Simulation summary

When an O atom (bonded to 1 In and 3 Zn; 3.10 Å from the defect) at an O vacancy (charge 0; the missing O was bonded to 1 Ga and 3 Zn; nearest metals Zn at 1.7 Å, Zn at 1.8 Å, Ga at 1.8 Å, Zn at 2.6 Å and In at 3.4 Å) in amorphous InGaZnO4 is calculated with DFT (r2SCAN) (remark: not checked against measurements; a learned potential made the glass; with the core hole its sign may differ), the O 1s binding energy shift in the initial-state approximation, relative to the O mean in the pristine film is 0.20 eV and the initial-state O 1s core-level binding energy shift relative to the same atom in the defect-free structure is 0.11 eV.